Formula	System	Theory	Remark	log10 of the rate constant for desorption in s⁻¹ at 200 °C	log10 of the rate constant for desorption in s⁻¹ at 300 °C	log10 of the rate constant for desorption in s⁻¹ at 400 °C
CH3OH adsorbate on Al3Ti(110), Al-terminated	-	detailed balance with unit sticking on optB88-vdW//rev-vdW-DF2	the same calculation in rev-vdW-DF2 missed its lab check on binding energies	9.1	10.2	11.0
CH3CCH adsorbed on the Ir (111) facet	-	detailed balance with unit sticking on optB88-vdW//rev-vdW-DF2	the same calculation in rev-vdW-DF2 missed its lab check on binding energies	-12.6	-7.4	-3.7
AlF3 adsorbed on the Ru (0001) facet	-	detailed balance with unit sticking on RPBE//rev-vdW-DF2	the same calculation in rev-vdW-DF2 missed its lab check on binding energies	8.3	9.7	10.6
TaF3 adsorbate on TaSi2(10-12), Si-terminated	-	detailed balance with unit sticking on r2SCAN+rVV10//rev-vdW-DF2	the same calculation in rev-vdW-DF2 missed its lab check on binding energies; some starts fell apart, so it may be short-lived	-18.6	-12.4	-8.1
I2 adsorbate on NbSi2(10-12), Si-terminated	-	detailed balance with unit sticking on r2SCAN+rVV10//rev-vdW-DF2	the same calculation in rev-vdW-DF2 missed its lab check on binding energies; some starts fell apart, so it may be short-lived	8.2	9.3	10.1
CH3CH2CH3 on Ru/Si-terminated RuSi(110) (CsCl prototype)	-	detailed balance with unit sticking on optB88-vdW//rev-vdW-DF2	the same calculation in rev-vdW-DF2 missed its lab check on binding energies	11.0	11.7	12.1
MoOCl adsorbed on Mo/N-terminated β-Mo2N(001)	-	detailed balance with unit sticking on rev-vdW-DF2	this method missed its lab check on binding energies	-43.6	-32.7	-25.1
SiCl(CH3)3 adsorbed on the W (110) facet	-	detailed balance with unit sticking on rev-vdW-DF2	this method missed its lab check on binding energies	9.3	10.4	11.1
Al/Ni-terminated NiAl(110) with adsorbed AlHF2	-	detailed balance with unit sticking on r2SCAN+rVV10//rev-vdW-DF2	the same calculation in rev-vdW-DF2 missed its lab check on binding energies	-7.1	-2.9	0.0
H2O(ads) on nitrogen-terminated ε-TaN(10-11)	-	detailed balance with unit sticking on r2SCAN+rVV10//rev-vdW-DF2	the same calculation in rev-vdW-DF2 missed its lab check on binding energies	1.0	3.5	5.2
HCHO adsorbed on Si-terminated tetragonal MoSi2(112)	-	detailed balance with unit sticking on r2SCAN+rVV10//rev-vdW-DF2	the same calculation in rev-vdW-DF2 missed its lab check on binding energies	-3.1	0.5	2.9
CH3CHCH2 adsorbed on the Co (0001) facet	-	detailed balance with unit sticking on r2SCAN+rVV10//rev-vdW-DF2	the same calculation in rev-vdW-DF2 missed its lab check on binding energies	3.4	5.8	7.5
HN(CH3)2(ads) on Al-terminated CuAl2(001), θ phase	-	detailed balance with unit sticking on r2SCAN+rVV10//rev-vdW-DF2	the same calculation in rev-vdW-DF2 missed its lab check on binding energies	3.8	6.0	7.6
Br* on Si-terminated tetragonal WSi2(112)	-	detailed balance with unit sticking on r2SCAN+rVV10//rev-vdW-DF2	the same calculation in rev-vdW-DF2 missed its lab check on binding energies	-22.0	-15.8	-11.4
CH3I adsorbate on Mo3Si(110), Si-terminated	-	detailed balance with unit sticking on r2SCAN+rVV10//rev-vdW-DF2	the same calculation in rev-vdW-DF2 missed its lab check on binding energies	7.3	8.7	9.6
Al(CH3CH(CH2)CH3)2I adsorbed on Al-terminated γ-TiAl(110)	-	detailed balance with unit sticking on r2SCAN+rVV10//rev-vdW-DF2	the same calculation in rev-vdW-DF2 missed its lab check on binding energies; some starts fell apart, so it may be short-lived; the slab's lower magnetic state isn't used	1.8	4.7	6.8
HCN/TiSi(210) (Si termination, lattice parameters b < c < a)	-	detailed balance with unit sticking on r2SCAN+rVV10//rev-vdW-DF2	the same calculation in rev-vdW-DF2 missed its lab check on binding energies	-2.9	0.6	3.0
AlH3(N(CH3)3) on the Al/Sc termination of Al3Sc(111)	-	detailed balance with unit sticking on r2SCAN+rVV10//rev-vdW-DF2	the same calculation in rev-vdW-DF2 missed its lab check on binding energies; some starts fell apart, so it may be short-lived	0.4	3.3	5.3
SiCl2 adsorbed on Si/Ti-terminated C54-TiSi2(131) (axes a < b < c)	-	detailed balance with unit sticking on rev-vdW-DF2	this method missed its lab check on binding energies; some starts fell apart, so it may be short-lived	-18.3	-12.2	-7.9
MoCl3 adsorbate on Mo5Si3(110), Si-terminated	-	detailed balance with unit sticking on rev-vdW-DF2	this method missed its lab check on binding energies	-32.9	-24.0	-17.7
H2O adsorbed on Ni-terminated δ-Ni2Si(100) (axes b < a < c)	-	detailed balance with unit sticking on RPBE//rev-vdW-DF2	the same calculation in rev-vdW-DF2 missed its lab check on binding energies	12.0	12.4	12.7
SiH3F adsorbed on the Mo (321) facet	-	detailed balance with unit sticking on r2SCAN+rVV10//rev-vdW-DF2	the same calculation in rev-vdW-DF2 missed its lab check on binding energies; some starts fell apart, so it may be short-lived	-11.9	-7.0	-3.5
O2 adsorbed on Hf/N-terminated HfN(100)	-	detailed balance with unit sticking on RPBE//rev-vdW-DF2	the same calculation in rev-vdW-DF2 missed its lab check on binding energies; the program warned about an electronic state	-21.1	-14.5	-9.9
HF adsorbed on the Pt (111) facet	-	detailed balance with unit sticking on rev-vdW-DF2	this method missed its lab check on binding energies	11.4	11.6	11.7
O2 on (010)-oriented ScSi with a mixed Sc/Si terminating layer (crystal axes chosen so that c < a < b)	-	detailed balance with unit sticking on optB88-vdW//rev-vdW-DF2	the same calculation in rev-vdW-DF2 missed its lab check on binding energies; the program warned about an electronic state	-27.7	-20.1	-14.7
Co/Si-terminated CoSi(100) with adsorbed CH3NHCHCH2	-	detailed balance with unit sticking on rev-vdW-DF2	this method missed its lab check on binding energies	0.1	3.3	5.5
AlH2(Me-amd) adsorbed on Rh(111)	Me-amd: N,N'-dimethylacetamidinate	detailed balance with unit sticking on optB88-vdW//rev-vdW-DF2	the same calculation in rev-vdW-DF2 missed its lab check on binding energies; a bond is so stretched that an adsorbate may be little more than its pieces; some starts fell apart, so it may be short-lived	-20.4	-14.0	-9.5
dmbd adsorbed on Al-terminated RuAl(100)	dmbd: 2,3-dimethylbutadiene	detailed balance with unit sticking on optB88-vdW//rev-vdW-DF2	the same calculation in rev-vdW-DF2 missed its lab check on binding energies	-3.9	-0.1	2.6
cyclo[CH2CH2CH2CHCH] adsorbed on Si-terminated ZrSi2(021) (axes c < a < b)	-	detailed balance with unit sticking on r2SCAN+rVV10//rev-vdW-DF2	the same calculation in rev-vdW-DF2 missed its lab check on binding energies	2.6	5.3	7.2
surface-bound Al(N(CH3)2)2Br on Al3Ta(110) with aluminum termination	-	detailed balance with unit sticking on optB88-vdW//rev-vdW-DF2	the same calculation in rev-vdW-DF2 missed its lab check on binding energies	-13.0	-7.2	-3.3
CH(SiCl3)CHCHCHCH ring adsorbed on Ni/Si-terminated NiSi(111)	-	detailed balance with unit sticking on r2SCAN+rVV10//rev-vdW-DF2	the same calculation in rev-vdW-DF2 missed its lab check on binding energies	-4.0	0.1	3.0
Al(EtCp)(CH3)2 adsorbed on Al/Co-terminated CoAl(110)	-	detailed balance with unit sticking on r2SCAN+rVV10//rev-vdW-DF2	the same calculation in rev-vdW-DF2 missed its lab check on binding energies; some starts fell apart, so it may be short-lived; the slab's lower magnetic state isn't used	-12.5	-6.6	-2.5